AgLiO4S [No. 82] by r2SCAN meta-GGA -> calculated minimum direct band gap 3.727 eV